Simulation summary

| Crystal | System | Method | Remark | Result |
|---|---|---|---|---|
| the gas-phase dissociation Zn(OSiMe3)2 → Zn(OSiMe3) + OSiMe3 | - | ωB97M-V//ωB97X-D3(BJ) | not checked against measurements | bond dissociation energy at 0 K 4.42 eV |
| an O vacancy near the interface of SiO2 on Si(001) | 3.1 Å into the amorphous SiO2 from interface 2, at a site bonded to 2 Si | DFT-HSE06 | one site in one model | net spin moment of the cell at charge +1 1 μ_B; minimum Si–Si distance across the vacancy (q = +1) 4.02 Å; maximum on-site spin moment from Hirshfeld partitioning, on Si, charge state +1 0.66 μ_B |